the (11-20) PbGeTeO₆ surface (space group P312) (7.7 Å thick film) was studied in r2SCAN+rVV10, where its ionization potential equals 7.4 eV. Within HSE06, the (001) surface of SrSnS2 (space group P21/m) (11.8 Å film) is found to have an ionization potential of 2.9 eV. the (100) AgCuF₃ surface (space group Pnma) (8.3 Å thick film) was studied in HSE06 (remark: doubtful), where its ionization potential equals 7.5 eV. Within r2SCAN, the (11-20) Mg₂Cd₃STe₄ surface (space group R3m) (6.7 Å thick film) is found to have an ionization potential of 5.7 eV. The (0001) surface of CaZrO3 (space group R-3) (10.1 Å film) was studied in LDA, where its ionization potential equals 4.3 eV. the (100) BaAg₂SiSe₂Te₂ surface (space group C2) (3.7 Å thick film) was studied in HISS, where its ionization potential equals 6.1 eV. the (100) Ag₂GeSSe₂ surface (space group Cmc2₁) (18.2 Å thick film) was studied in LDA, where its ionization potential equals 5.6 eV. the (001) Sb₂O₃ surface (space group Pccn) (5.4 Å thick film) was studied in HSE06@PBE, where its ionization potential equals 6.5 eV. the (010) LuBiO₄ surface (space group C2/c) (16.4 Å thick film) was studied in HSEsol+SOC, where its ionization potential equals 8.3 eV. The (010) surface of Tl2Cu2HfSe4 (space group C2/m) (5.8 Å film) was studied in HISS+SOC, where its ionization potential equals 5.2 eV. The (100) surface of BaMgO2 (space group P4/nmm) (5.9 Å film) was studied in r2SCAN, where its ionization potential equals 4.1 eV. The (11-20) surface of CsYbS2 (space group R-3m) (5.9 Å film) was studied in r2SCAN (remark: 4f levels left out), where its ionization potential equals 4.0 eV. A (100) surface slab of Ba₂TiSe₄ (thickness t ≈ 7 Å (ordered-cell indices)) was studied in r2SCAN (remark: doubtful: the smearing may have much effect on the result), where its ionization potential equals 4.3 eV. Within N12, the (100) LaInOSe₂ surface (space group P4/nmm) (8.2 Å thick film) is found to have an ionization potential of 4.4 eV. Within LDA, the (010) CaHOF surface (space group Pmn2₁) (11.1 Å thick film) is found to have an ionization potential of 6.8 eV. Within PBEsol, the (11-20) surface of HgZn2S2Se (space group R3m) (9.8 Å film) is found to have an ionization potential of 5.5 eV. the (11-20) HgZn₃STe₃ surface (space group P3m1) (4.2 Å thick film) was studied in PBEsol, where its ionization potential equals 5.6 eV. Within r2SCAN, the (101) SnGeSe₄ surface (space group P-42c) (10.1 Å thick film) is found to have an ionization potential of 5.7 eV. Within r2SCAN, the (100) BaAg₂SiS₂Te₂ surface (space group C2) (7.1 Å thick film) is found to have an ionization potential of 5.6 eV. The (010) surface of In5P4Sb (space group Imm2) (10.6 Å film) was studied in r2SCAN, where its ionization potential equals 4.8 eV. A sheet of LiH2N (space group C2/c) (3 layers) was studied in rVV10, where its ionization potential equals 4.5 eV. Within r2SCAN, the (100) IrGeSe surface (space group P2₁) (11.2 Å thick film) is found to have an ionization potential of 5.1 eV. the (11-20) CdHgO₂ surface (space group R-3m) (7.0 Å thick film) was studied in SOGGA, where its ionization potential equals 5.4 eV. Within SCAN+rVV10, the (100) Pb₂HgS₃ surface (space group C2/m) (12.0 Å thick film) is found to have an ionization potential of 4.8 eV.